| Compound | Symmetry | System | Functional | Remark | Result | experiment |
|---|---|---|---|---|---|---|
| Pt2Ag | P-3m1 | - | HSE | - | volume per atom 16 Å3/atom | - |
| Co2AlSi | P4/mmm | - | RPA@PBEsol | doubtful: it includes the strain energy of another functional's geometry | ΔH_f -0.4 eV atom⁻¹ | - |
| Sr2Mg2Pt2Si3Ge | C2 | - | HSE | - | G_VRH 53.79 GPa; Hill Young's modulus E_H 132.6 GPa; Poisson's ratio from the Hill-averaged bulk and shear moduli 0.232; longitudinal sound speed in the polycrystalline material 4.863 km s⁻¹; speed of sound (shear waves, polycrystal) 2.871 km s⁻¹; Debye characteristic temperature from elastic data 351.2 K | - |
| TiAuAl | F-43m | - | r²SCAN | - | elastic stiffness constant C44 77.07 GPa; Poisson's ratio from the Hill-averaged bulk and shear moduli 0.298; longitudinal sound speed in the polycrystalline material 5.132 km s⁻¹; speed of sound (shear waves, polycrystal) 2.753 km s⁻¹; Debye characteristic temperature from elastic data 345.4 K | - |
| PbCdSTe | R3m | - | AFQMC | - | cohesive energy 2.860 eV atom⁻¹ | - |
| Cs3PS3 | R3m | ε_[1-100] = -1.5%, uniaxial | HSE | - | calculated lowest direct band-gap energy E_dir 3.471 eV; E_strained − E_unstrained 0.355 meV per atom; axial stress under uniaxial loading (tensile positive) -0.170 GPa | - |
| dhcp Pd | P63/mmc | +0.8% uniaxial strain along [11-20] | MACE-MPA-0 (machine-learned potential) | without LO-TO splitting | ω_max(Γ) 199 1/cm | - |
| Ir2PdGa3 | P4/mmm | - | WC | - | density of states within about 0.2 eV of the Fermi energy 0.260 states/eV per atom | - |
| CsScTe2 | P63/mmc | - | GGA-PBEsol | doubtful | static ε_r 16 | - |
| Tl2PbI4 | C2/m | - | MACE-MPA-0 (machine-learned potential) | - | volume per atom 46 Å3/atom | - |
| TaAlCu4 | F-43m | - | r²SCAN | - | lowest zone-centre optic mode frequency (negative when imaginary) 70.58 1/cm | - |
| wurtzite SiC | - | - | PBEsol on HSE06 bands with spin–orbit coupling | doubtful | electron mobility perpendicular to the c axis at room temperature 1400 cm2/V·s; μ_n (⊥ stress, avg., 300 K) 1400 cm2/V·s | SiC (4H): electron mobility 1000 cm²/(V s) (bulk mobility, upper value); SiC (6H, P63mc): electron mobility 400 cm²/(V s) (in the basal plane, donor doping 1e16 cm-3) |
| Ti5Pt3 | P-4m2 | - | HSE | - | density of states within about 0.2 eV of the Fermi energy 0.511 states/eV per atom | - |
| BaZn3 | P4/mmm | - | PET-OMat-S (machine-learned potential) | without LO-TO splitting | ω_max(Γ) 131 1/cm | - |
| Cd5Hg2S6Se | Imm2 | +2% uniaxial strain along [100] | GGA-PBEsol | - | volume per atom 25 Å3/atom | - |
| PbSn2SSe2 | P-3m1 | - | PET-MAD-S 1.6 (machine-learned potential) | - | elastic stiffness constant C44 37.23 GPa; Poisson's ratio from the Hill-averaged bulk and shear moduli 0.287; longitudinal sound speed in the polycrystalline material 3.589 km s⁻¹; speed of sound (shear waves, polycrystal) 1.962 km s⁻¹; Debye characteristic temperature from elastic data 216.5 K | - |
| HfTiSn2C4 | P3m1 | biaxially strained by -3% in the (11-20) plane | GW (G0W0@r2SCAN) | - | calculated lowest direct band-gap energy E_dir 1.791 eV | - |
| Cd5S4Se | R3m | at 8 gigapascals | HSE | - | unit-cell edge length a 4.046 Å; cell length c 49.63 Å; crystal density 5.447 g/cm^3; nearest-neighbor distance averaged over all atoms 2.468 Å; smallest first-neighbour distance of sulfur 2.451 Å; maximum first-shell bond length around sulfur 2.466 Å | - |
| BeCd3Se4 | I-42m | - | N12 | - | m_e* 0.11 m0 | - |
| Zr2S | P-3m1 | - | LDA | - | volume per atom 19 Å3/atom | - |
| Al8As5Sb3 | R3m | - | GGA-PBEsol | - | elastic stiffness constant C13 34.05 GPa; elastic stiffness constant C33 125.6 GPa; elastic stiffness constant C44 30.06 GPa; Poisson's ratio from the Hill-averaged bulk and shear moduli 0.270; Vickers hardness (empirical model) 5.202 GPa; longitudinal sound speed in the polycrystalline material 5.262 km s⁻¹ | - |
| Na2LiAg3C6 | R32 | ε_[11-20] = +1.5%, uniaxial | r2SCAN+D3(BJ)-ATM | - | direction-averaged optical dielectric constant 3.566; n_∞ (orientational average) 1.888 | - |
| V4MoAl | P4/mmm | at 2 GPa | r²SCAN | - | lowest zone-centre optic mode frequency (negative when imaginary) 100.3 1/cm | - |
| Hf2S | P63/mmc | ε_[11-20] = +2.4%, uniaxial | r²SCAN | - | lowest zone-centre optic mode frequency (negative when imaginary) 78.32 1/cm | - |